Sc₄Rh₂AuCu in R-3m, rhombohedral by HISS => electronic density of states near the Fermi level (within about 0.2 eV) 0.405 states/eV per atom
WCr₂ (10-10) surface in P6₃/mmc, hexagonal, 8.2 Å thick layer by HSE06 hybrid DFT => electronic density of states near the Fermi level (within about 0.2 eV) 0.589 states/eV per atom
Ni₂AuIn₄, thin (10-11)-oriented layer, ~7 Å thick, indexed on the ordered crystal's axes by WC => electronic density of states near the Fermi level (within about 0.2 eV) 0.589 states/eV per atom
Ti₂Te₃ in C2/m, monoclinic by DFT (PBEsol) => electronic density of states near the Fermi level (within about 0.2 eV) 0.782 states/eV per atom
Y₂CuGa (110) surface in P4/mmm, tetragonal, 9.7 Å thick layer by r2SCAN meta-GGA => electronic density of states near the Fermi level (within about 0.2 eV) 0.690 states/eV per atom
IrTe₅ (010) surface in C2/m, monoclinic, 8.1 Å thick layer by r2SCAN+SOC => electronic density of states near the Fermi level (within about 0.2 eV) 0.579 states/eV per atom
Ir₂Rh₇ in P-31m, trigonal by r2SCAN+SOC => electronic density of states near the Fermi level (within about 0.2 eV) 1.150 states/eV per atom
Sc₂Ti₂Sn₂N (001) surface in I4/mmm, tetragonal, 7.4 Å thick layer by HSE06 hybrid DFT => electronic density of states near the Fermi level (within about 0.2 eV) 0.381 states/eV per atom
CrRu3 in Pmmn, (001) surface, 9.2 Å film by r2SCAN meta-GGA => electronic density of states near the Fermi level (within about 0.2 eV) 0.937 states/eV per atom
V₃Al (010) surface in Cmmm, orthorhombic, 8.5 Å thick layer by HSE06 hybrid DFT => electronic density of states near the Fermi level (within about 0.2 eV) 0.673 states/eV per atom
Zr₄Se₃Te₅ in Pm, monoclinic, two-dimensional structure, 1L by rVV10 => electronic density of states near the Fermi level (within about 0.2 eV) 0.238 states/eV per atom
TiCoNi₂Al₂, thin (010)-oriented layer, ~12 Å thick, indexed on the ordered crystal's axes, outermost Al replaced by Ge by HSE06 hybrid DFT => electronic density of states near the Fermi level (within about 0.2 eV) 0.410 states/eV per atom
Hf₂TaS₅Te in Cm, monoclinic, two-dimensional structure, 2 layers thick by r2SCAN+D3(BJ)+SOC => electronic density of states near the Fermi level (within about 0.2 eV) 0.336 states/eV per atom
Mg₈Ag₂In (010) surface in Imm2, orthorhombic, 14.2 Å thick layer by r2SCAN+D3(BJ) (remark: doubtful) => electronic density of states near the Fermi level (within about 0.2 eV) 0.418 states/eV per atom
Pt₂B in Pnnm, orthorhombic by DFT-LDA => electronic density of states near the Fermi level (within about 0.2 eV) 0.243 states/eV per atom
FeCo₂Pt (110) surface in P4mm, tetragonal, 3.7 Å thick layer by DFT (PBEsol) => electronic density of states near the Fermi level (within about 0.2 eV) 1.129 states/eV per atom, spin polarization around the Fermi energy -62.13 %, maximum site-projected spin moment 2.952 μB